r²SCAN predicts that Fe2Y [I41/amd, tetragonal] has a volume per atom of 16.6 Å³ per atom.